Computed values

compound, symmetry, system, theory, result
trigonal In2TiF6, "P-3m1, trigonal", -, HSE06+D3, enthalpy of formation -2.8 eV/atom
CsGaS2-mC16, C2/c, "temperature: 600, carriers: electrons, doping: 19", DFT (r2SCAN), longitudinal elastic constant supplied to AMSET 27 GPa
monoclinic YZrF7, "P2_1, monoclinic", -, r2SCAN0, enthalpy of formation -4.3 eV/atom
CaMo2O4, I-4m2, -, r2SCANh, enthalpy of formation -2.2 eV/atom